DFT results

| compound | case | theory | remark | isotropic hyperfine interaction with the ²⁹Si nucleus [MHz] | anisotropic part b of the silicon-29 hyperfine interaction (where A∥ = a + 2b) [MHz] |
|---|---|---|---|---|---|
| Si | substitutional cobalt dopant, charge 0, spin 1/2, about C3v symmetry, nucleus: Si with 1 Co at 2.33 Å and 3 Si at 2.34 to 2.38 Å, 2.33 Å from the atom with the most spin, mean of 3 alike | DFT-HSE06 | not fully relaxed; may be spin-contaminated; the isotropic part lacks core polarization | 99.6 | 23.3 |